First-principles data

trigonal WMo3S6Se2 [P3m1, #156] was studied in PBE0@PBE, where its computed widest band gap in the vicinity of the Fermi level equals 1.471 eV and its computed energy separation between the highest filled and lowest empty states equals 1.471 eV. Within PBE, a cubic MnAu2Al(110) slab [Fm-3m, #225] (9.0 Å slab) is found to have an average DOS within approximately ±0.2 eV of the Fermi level of 0.463 states/eV per atom, a spin polarization around the Fermi energy of -27.95 % and a maximum local spin moment of 4.080 μ_B. I substituting for Se (site 2 of 4) in NbW3Se8 [P-6m2] (1 in 24) was studied in r2SCAN+rVV10, where its average DOS within approximately ±0.4 eV of the Fermi level equals 0.274 states/eV per atom. A sheet of TiPtSe2Te2 [Cm] (1 layer) was studied in rev-vdW-DF2 (remark: doubtful), where its IP equals 4.89 eV. A two-dimensional structure of trigonal TiS2 [P-3m1, #164] (thickness of 5 layers) was studied in RPBE, where its average DOS within approximately ±0.2 eV of the Fermi level equals 0.163 states/eV per atom. a monoclinic In2Te2S(010) slab [Cm, #8] (8.5 Å slab) was studied in LDA (remark: doubtful: it includes the strain energy of another functional's geometry), where its surface energy equals 0.30 J m⁻². Within PBEsol, an orthorhombic CoSbO4(110) slab [Imma, #74] (8.4 Å slab) is found to have an IP of 5.73 eV. Within PBEsol, the (10-10) surface of LiC6 [P6/mmm] (14.9 Å film) is found to have a mean nearest-neighbor separation of 1.522 angstrom, a z_max − z_min of the slab's atomic positions of 13.56 angstrom and a min. internuclear distance of 1.291 angstrom. Within PBE, a tetragonal MgPb(110) slab [P4/mmm, #123] (15.7 Å slab) is found to have a surface energy of 0.44 J m⁻². monoclinic Al3GaPBi2Sb [Cm, #8] was studied in PBE, where its average electron effective mass equals 0.03 m_0. Within PBEsol, an orthorhombic ordered Ba0.5Sr0.5(010) slab [Cmmm, #65] (6.7 Å slab) is found to have a surface energy of 0.38 J m⁻². an α-quartz-type BeF2(0001) slab (8.7 Å slab) was studied in PBEsol, where its IP equals 9.63 eV. Within AM05, a Ga dopant on a Sn site (Ga_{Sn}) in cubic ordered Sn0.5Ge0.5 [F-43m, #216] (on 1 of 16 sublattice sites) (remark: doubtful) is found to have an average DOS within approximately ±0.4 eV of the Fermi level of 0.122 states/eV per atom. When SiO2 (phase not stated) is measured, the electron affinity is 0.9 eV. Within r2SCAN, a rutile-type SiO2(001) slab (6.7 Å slab) is found to have an electron affinity of 3.89 eV. Within r2SCAN, a beta-Zr2N2S(11-20) slab (5.4 Å slab) is found to have an electron affinity of 4.71 eV. trigonal PbSi2 [P3m1, #156] was studied in PET-OMat-S (machine-learned potential), where its average volume per atom equals 27.0 Å³/atom. monoclinic Ba2GeSe2S2 [P2_1/m, #11] was studied in r2SCAN (remark: doubtful), where its average electron effective mass equals 0.65 m_0. Within PBEsol, Ni7Au [Fm-3m] is found to have an average DOS within approximately ±0.4 eV of the Fermi level of 1.533 states/eV per atom, a spin polarization around the Fermi energy of -61.32 % and a maximum local spin moment of 0.694 μ_B. TiTaN [Cmmm] was studied in PET-OMat-S (machine-learned potential), where its average volume per atom equals 13.0 Å³/atom. The (100) surface of Cr2Tl [I4/mmm] (4.5 Å film) was studied in r2SCAN (remark: doubtful), where its average DOS within approximately ±0.2 eV of the Fermi level equals 0.676 states/eV per atom. A two-dimensional structure of monoclinic In2Ga2SSe3 [Cm, #8] (thickness of 2 layers) was studied in PBE+D3(BJ) (remark: doubtful), where its IP equals 5.94 eV. A Bi dopant on a Sn site (Bi_{Sn}) in monoclinic SnGe2O6 [C2/c, #15] (on 1 of 4 sublattice sites) was studied in AM05, where its net spin magnetization integrated over the cell equals 0.930 μ_B and its maximum local spin moment equals 0.161 μ_B. Within PBEsol, Sc2Au2SnGe [P-4m2] is found to have a bulk modulus B of 104 GPa. The (100) surface of MgZnHgTe3 [Imm2] (11.2 Å film) was studied in LDA, where its electron affinity equals 4.25 eV. Ag substituting for Au in β-Ti3Au [Pm-3n] (1 in 8) was studied in optB86b-vdW (remark: doubtful: it includes the strain energy of another functional's geometry), where its energy of substitution equals 1.52 eV. A neutral O vacancy (V_{O}) (2-fold site) in rhombohedral NaH6Al3Se2O14 [R-3m, #166] (26-atom simulation cell, with respect to the elemental phases) was studied in SevenNet-0 (machine-learned potential), where its formation energy E_f equals 0.98 eV. Within PET-OMAD-S (machine-learned potential), Al6N3AsP2 [P31m] is found to have an arithmetic mean of the Voigt and Reuss shear moduli of 46.01 GPa, a Hill-averaged Young's modulus of 121.4 GPa, a max. Γ phonon freq. (computed cell) of 659.8 1/cm, a formation energy referenced to the P3m1 phases of Al2NP and Al2NAs of -0.431 meV atom⁻¹, a Poisson's ratio (Hill) of 0.319 and a Vickers hardness predicted by an empirical model of 6.948 GPa. Within PBE, a neutral native As interstitial (As_{i}) in tetragonal NaMgAs [P4/nmm, #129] (24-atom supercell at -2.4% (001) epitaxial strain) is found to have a largest host-atom relaxation distance of 0.935 angstrom. Within LDA, Ti substituting for Nb in Nb [Im-3m] (1 in 32) is found to have an average DOS within approximately ±0.4 eV of the Fermi level of 1.412 states/eV per atom. Within LDA, a trigonal InGa2As2Sb(11-20) slab [P3m1, #156] (6.4 Å slab) is found to have a computed minimum vertical band gap of 0.444 eV. orthorhombic RbKS3 [Cmc2_1, #36] was studied in PET-OMAD-S (machine-learned potential), where its average volume per atom equals 27.5 Å³/atom. Within PET-OMat-S (machine-learned potential), a Pb dopant on a Ga site (Pb_{Ga}) (site 1 of 3) in trigonal ordered In0.25Ga0.75N [P3m1, #156] (on 1 of 12 sublattice sites) is found to have an energy of substitution of 3.21 eV.